r2SCAN meta-GGA gives vacancy-mediated Y diffusion in RuTi (Pm3̄m, No. 221) (starting from Y on Ru's site and a vacancy of Ru, whose lowest pair has Y moved to Ti's site) (remark: not checked against measurements; a structure wasn't relaxed in its final electronic state; may not be converged with the cell's size; the host rearranges differently round the pair and the lone vacancy) an impurity–vacancy binding energy (positive if attractive) of 1.36 eV.

RPBE on r²SCAN geometries gives vacancy-mediated Cu diffusion in NiSi₂ (Fm3̄m, No. 225) (on Ni's site, paired with a vacancy of Ni) (remark: not checked against measurements) an impurity–vacancy binding energy (positive if attractive) of 0.10 eV.